First-principles data

formula; space group; case; method; remark; result
ScTl3V2O8; P-3m1; -; PBE+U; -; max. atomic spin moment ms 0.000 Bohr magnetons
Hg6 S2 Se1 Te3; P31m, trigonal; -; PBEsol; -; formation enthalpy -0.14 eV atom⁻¹
As1 B3 N2; P6₃/mmc, hexagonal; on the lattice of B3N2P; LDA; -; theoretical VBM–CBM gap 0.35 eV
Pb3 Se1 Te2; P-3m1, trigonal; at 1 GPa; optB86b-vdW; -; atomic volume 31.8 Å³ per atom
MgCuCl4; -; sheet; PBE; -; "nearest-neighbor distance averaged over all atoms 2.418 Å; vertical height h between the lowest and highest atoms 2.766 Å; a 3.663 Å; length of lattice vector b 6.124 Å; ⟨d⟩ from the Cu site to its 6 NNs 2.469 Å"
Mo1 Pd3 Si3 W2; I4mm, tetragonal; -; PET-MAD-S 1.6 (machine-learned potential); doubtful: it relaxed to a cell whose proportions differ from the given one's by over 8%; atomic volume 14.2 Å³ per atom
Hf1 Nb1 O4; R-3m, rhombohedral; +1.2% uniaxial strain along [0001]; r²SCAN; -; "a 3.510 Å; lattice constant c 17.69 Å; mass density 8.849 g/cm3; nearest-neighbor distance averaged over all atoms 2.160 Å; minimum distance from Hf to its nearest neighbors 2.163 Å; first-shell Hf bond distance (max.) 2.212 Å"
Al1 Ba1 Si1; P-6m2, hexagonal; -0.5% biaxial strain in the (0001) plane; r²SCAN; -; "electronic DOS in a window of about ±0.2 eV centered on the Fermi energy 0.465 states/eV per atom; average vF 4.899 10⁵ m/s; E_strain 0.680 meV/atom; average in-plane stress (σxx + σyy)/2 (tensile > 0) -0.734 GPa"
Sn2S3Se; Pmc21; +2.4% uniaxial strain along [010]; PBE+D3(BJ); -; "a 3.692 Å; length of lattice vector b 6.568 Å; lattice constant c 11.72 Å; mass density 4.819 g/cm3; nearest-neighbor distance averaged over all atoms 2.609 Å; minimum distance from S to its nearest neighbors 2.586 Å"
Al1 La2 O6 Y1; P3m1, trigonal; -; SCAN; -; formation enthalpy -3.41 eV atom⁻¹
C11b NbSi2; I4/mmm; -; LDA; without LO-TO splitting; top zone-centre optical mode 332 cm-1
Ga2 In1 O6 Sc1; R3, rhombohedral; +1% biaxial strain in the (0001) plane; mBJ; -; theoretical VBM–CBM gap 4.34 eV
Ag2 Ni1 Sn1; Pm, monoclinic; +2.25% biaxial strain in the (001) plane; PET-OMat-S (machine-learned potential); -; "E_strain 5.519 meV/atom; average in-plane stress (σxx + σyy)/2 (tensile > 0) 2.216 GPa"
Cl1 Hg2 N1; R3m, rhombohedral; at 2 GPa; PBEsol; -; atomic volume 21.3 Å³ per atom
F2 H2 In1 Li1; R3m, rhombohedral; at 2 GPa; PBEsol; -; effective mass of electrons 0.49 m₀
aluminum monoselenide (AlSe); -; freestanding sheet, +0.75% uniaxial strain along a shortest lattice vector; r²SCAN; -; "hole conductivity effective mass (directional harmonic mean) 0.734 m₀; E_strain 0.363 meV/atom; σ2D (uniaxial, tensile positive) 0.348 N/m"
indium oxychloride (InOCl); -; freestanding sheet, +1.2% biaxial strain in its plane; PBE; -; "E_strain 2.423 meV/atom; avg. in-plane σ2D (tension > 0) 1.369 N/m"
K2ZnZrS4; F-43m; -; PBEsol; doubtful: it includes the strain energy of another functional's geometry; formation enthalpy -0.96 eV atom⁻¹
O5 Ti1 W1; Pm, monoclinic; -; r²SCAN; -; "a 6.144 Å; length of lattice vector b 3.708 Å; lattice constant c 7.357 Å; mass density 6.183 g/cm3; nearest-neighbor distance averaged over all atoms 1.857 Å; conventional-cell β 92.60 °"
SnSiN2O; Cc; -; MACE-MPA-0 (machine-learned potential); -; bulk modulus 70 GPa
TiGeSi; C2/c; -1.6% biaxial strain in the (001) plane; PBEsol; -; "a 4.804 Å; length of lattice vector b 8.232 Å; lattice constant c 4.950 Å; mass density 5.759 g/cm3; nearest-neighbor distance averaged over all atoms 2.561 Å; minimum distance from Si to its nearest neighbors 2.551 Å"
double perovskite cesium sodium scandium chloride; Fm-3m, cubic; -; HSE06; -; theoretical lowest direct band-gap energy E_dir 5.646 eV
chalcopyrite MgSnAs₂; -; -; MACE-MPA-0 (machine-learned potential); -; "shear modulus (VRH average) 16.21 GPa; Hill-averaged Young's modulus 44.12 GPa; elastic constant C11 68.63 GPa; elastic constant C12 47.59 GPa; elastic constant C13 45.81 GPa; elastic constant C33 62.90 GPa"
C1 Ge1 Si2; P3m1, trigonal; at 4 GPa; GFN1-xTB (tight binding); -; atomic volume 16.0 Å³ per atom